Calculated properties

We ran optB88-vdW//r2SCAN+rVV10 on MoCl5 adsorbed on a full inhibitor layer of butylphosphonic acid (bound by BuPO3H2 + OH* → PC4H10O3* + H2O; 3.4 per nm²) on amorphous MoO3 with 4.1 OH/nm² (model of the native oxide on Mo) (supercell area of 1.46 nm²) (remark: not checked against measurements; includes a rearrangement of the surface; one patch of a glass that a learned potential made) and found that its molecular ΔE_ads (negative for binding) is -1.28 eV.
When tricarbonyl(trimethylenemethane)ruthenium adsorbed on a full inhibitor layer of benzaldehyde (bound by benzaldehyde → benzaldehyde*; 2.2 per nm²), less one molecule per cell, on clean TiN(100) surface (supercell area of 1.78 nm²) is calculated with rev-vdW-DF2//r2SCAN+rVV10 (remark: not checked against measurements), the molecular ΔE_ads (negative for binding) is -0.75 eV.